{"compound": "GeScInTe4", "space_group": "Cmme", "method": "DFT (PBE)", "crystallographic density Dx [g cm⁻³]": 5.769, "average nearest-neighbor distance [angstrom]": 2.953, "cell length a [angstrom]": 8.464, "unit-cell parameter b [angstrom]": 12.09, "lattice parameter c [angstrom]": 8.358}
{"compound": "Y2Ga2AlN5", "space_group": "R3m", "method": "DFT-LDA", "crystallographic density Dx [g cm⁻³]": 6.310, "average nearest-neighbor distance [angstrom]": 2.191, "cell length a [angstrom]": 3.148, "lattice parameter c [angstrom]": 38.12, "average of the 6 shortest interatomic distances from the Y site [angstrom]": 2.320}
{"compound": "InBi", "space_group": "Pmmn", "method": "DFT (PBEsol)", "crystallographic density Dx [g cm⁻³]": 9.283, "average nearest-neighbor distance [angstrom]": 3.110, "cell length a [angstrom]": 5.671, "unit-cell parameter b [angstrom]": 6.220, "lattice parameter c [angstrom]": 3.284, "minimum Bi–neighbor distance d_min [angstrom]": 3.110}
{"compound": "Cs2KInI6", "space_group": "Fm-3m", "system": "(001)-plane biaxial strain: +1.2%", "method": "r2SCAN meta-GGA", "crystallographic density Dx [g cm⁻³]": 3.940, "average nearest-neighbor distance [angstrom]": 3.266, "shortest K–X distance (X in the first shell) [angstrom]": 3.320, "maximum distance from K to its first-shell neighbors [angstrom]": 3.386, "ε⊥ (normal to the (001) plane) [%]": -0.413}
{"compound": "6H-SiC", "system": "P63mc configuration 2 prior to optimization", "experimental value": "density = 3.2 g/cm³ (α (6H)), a = 3.081, c = 15.117 Å (6H, 297 K, Debye-Scherrer)", "method": "DFT (PBEsol)", "crystallographic density Dx [g cm⁻³]": 3.216, "average nearest-neighbor distance [angstrom]": 1.886, "cell length a [angstrom]": 3.081, "lattice parameter c [angstrom]": 15.12, "minimum Si–neighbor distance d_min [angstrom]": 1.885}
{"compound": "ZnHgSeTe", "space_group": "P3m1", "method": "DFT (PBEsol)", "crystallographic density Dx [g cm⁻³]": 6.910, "average nearest-neighbor distance [angstrom]": 2.547, "cell length a [angstrom]": 4.309, "lattice parameter c [angstrom]": 7.060, "average of the 4 shortest interatomic distances from the Zn site [angstrom]": 2.586}
{"compound": "HgGaSeTe", "space_group": "P-6m2", "method": "PBE+D3(BJ)", "crystallographic density Dx [g cm⁻³]": 7.324, "average nearest-neighbor distance [angstrom]": 2.641, "cell length a [angstrom]": 3.693, "lattice parameter c [angstrom]": 18.31, "average of the 4 shortest interatomic distances from the Hg site [angstrom]": 2.919}
{"compound": "In2NAs", "space_group": "Cm", "method": "r2SCAN meta-GGA", "crystallographic density Dx [g cm⁻³]": 6.197, "average nearest-neighbor distance [angstrom]": 2.325, "cell length a [angstrom]": 14.53, "unit-cell parameter b [angstrom]": 3.899, "lattice parameter c [angstrom]": 9.374, "lattice angle β of the conventional cell [°]": 105.4}
{"compound": "GeSb2Se2Te2", "space_group": "I-4m2", "method": "r2SCAN meta-GGA", "crystallographic density Dx [g cm⁻³]": 6.082, "average nearest-neighbor distance [angstrom]": 2.880, "cell length a [angstrom]": 5.935, "lattice parameter c [angstrom]": 11.31, "average of the 6 shortest interatomic distances from the Sb site [angstrom]": 2.966}
{"compound": "wüstite (FeO)", "system": "starting from the I4/mmm structure", "experimental value": "density = 5.7 g/cm³ (wüstite), a = 4.29 Å (NaCl type (B1), 299 K)", "method": "DFT (PBE)", "crystallographic density Dx [g cm⁻³]": 5.963, "average nearest-neighbor distance [angstrom]": 2.155, "cell length a [angstrom]": 4.309, "minimum Fe–neighbor distance d_min [angstrom]": 2.155}
{"compound": "CsRbPb2F6", "space_group": "P4/mmm", "method": "DFT (PBEsol)", "crystallographic density Dx [g cm⁻³]": 5.667, "average nearest-neighbor distance [angstrom]": 2.568, "cell length a [angstrom]": 4.774, "lattice parameter c [angstrom]": 9.600, "average of the 2 shortest interatomic distances from the F site [angstrom]": 2.394}
{"compound": "Sn7Si5", "space_group": "Cm", "method": "r2SCAN meta-GGA", "crystallographic density Dx [g cm⁻³]": 4.755, "average nearest-neighbor distance [angstrom]": 2.543, "cell length a [angstrom]": 18.82, "unit-cell parameter b [angstrom]": 4.290, "lattice parameter c [angstrom]": 8.642, "lattice angle β of the conventional cell [°]": 103.4}
{"compound": "CdZnO2", "space_group": "P63mc", "method": "DFT (PBE)", "crystallographic density Dx [g cm⁻³]": 5.958, "average nearest-neighbor distance [angstrom]": 2.050, "cell length a [angstrom]": 3.432, "lattice parameter c [angstrom]": 11.46, "average of the 4 shortest interatomic distances from the O site [angstrom]": 2.123}
{"compound": "PtPb3Se2Te2", "space_group": "Pm", "method": "r2SCAN meta-GGA", "crystallographic density Dx [g cm⁻³]": 8.304, "average nearest-neighbor distance [angstrom]": 2.755, "cell length a [angstrom]": 4.547, "unit-cell parameter b [angstrom]": 4.670, "lattice parameter c [angstrom]": 11.64, "lattice angle β of the conventional cell [°]": 95.78}
{"compound": "Mg3SnO4", "space_group": "Cm", "method": "DFT (PBEsol)", "crystallographic density Dx [g cm⁻³]": 3.973, "average nearest-neighbor distance [angstrom]": 2.007, "cell length a [angstrom]": 10.82, "unit-cell parameter b [angstrom]": 3.501, "lattice parameter c [angstrom]": 11.38, "lattice angle β of the conventional cell [°]": 97.34}
{"compound": "Ga2AlN3", "space_group": "P3m1", "system": "P3m1 order with 17% unlike pairs", "method": "DFT-LDA", "crystallographic density Dx [g cm⁻³]": 5.353, "average nearest-neighbor distance [angstrom]": 1.904, "cell length a [angstrom]": 3.131, "lattice parameter c [angstrom]": 15.24}